{"formula": "a 4-layer stack of MoSi2N4 in AbBcBbA BcCaCcB CaAbAaC BcCaCcB stacking", "case": "sites lettered from the bottom, anions in capitals", "xc": "r²SCAN+rVV10", "remark": "not checked against measurements", "fraction of the CBM state localized on layer 1 from the bottom [%]": 0.00, "fraction of the CBM state localized on layer 2 from the bottom [%]": 0.00, "fraction of the CBM state localized on layer 3 from the bottom [%]": 100, "fraction of the CBM state localized on layer 4 from the bottom [%]": 0.00}